Task: estimate the DFT-HSE06 result for an O vacancy near the interface of amorphous Y2O3 on amorphous SiO2 (4.3 Å into the amorphous SiO2 from interface 1, at a site bonded to 2 Si) (remark: one site in one model; not converged with the cell's size; this method missed its lab check).
Answer: transition level above valence band of amorphous Y2O3 (+2/0) 1.60 eV, transition level below conduction band of amorphous Y2O3 (+2/0) 3.55 eV, transition level above valence band of amorphous SiO2 (+2/0) 3.03 eV and transition level below conduction band of amorphous SiO2 (+2/0) 4.45 eV